DFT results

OH-terminated amorphous SiO2 (4.1 OH nm⁻²), band of the skeletal bend at CH bonded to two C and Hf (mixed with the bend of CH bonded to two C and Hf; skeletal bend at Hf bonded to five C, N and two O; 2 modes per cell) at the reacting site after the step O-H* + O-Hf(C5H5)(NMe2)2* → (O)2Hf(C5H5)(NMe2)* + HNMe2 (earlier: HfCp(NMe2)3 binds at O-H and loses NMe2 as HNMe2), 1.5 nm² cell | PBEsol (remark: such values missed their lab check in r2SCAN+rVV10; one small patch, and a learned potential made the glass; the product may have lower forms) | intensity-weighted mean harmonic frequency: 829 1/cm
otherwise H-covered Si(110), band of the Si-H stretch of SiH bonded to three Si (one mode per cell) at the reacting site after the step SiH3* → SiH* + H2(g) (at two bonded surface atoms (Si-SiH3 and Si-H)), 1.3 nm² cell | PBEsol (remark: the product may have lower forms) | harmonic vibrational frequency: 2091 1/cm
beta-Si3N4, Mg_Si defect, charge 0, Cs symmetry, local vibrational mode: the 3rd highest of 6, mostly of atoms other than the defect's Mg, in a phonon gap | r2SCAN (remark: its lab check passed, but had no case like this; a nearby empty level may soften the modes too much) | harmonic frequency: 828 1/cm | vibrational frequency in the harmonic approximation with magnesium-26 rather than magnesium-24 in the defect center: 827 1/cm | ν̃_harm (¹⁴N → ¹⁵N at an N 1.92 Å from the defect Mg): 812 1/cm
ferroelectric orthorhombic HfO2, F_O-N_O, charge +2, at a 3-fold site of O, C1 symmetry, local vibrational mode: the only one | HSE06 at r²SCAN's lattice (remark: its lab check passed, but had no case like this; may lie within the host's longitudinal optical band) | harmonic frequency: 845 1/cm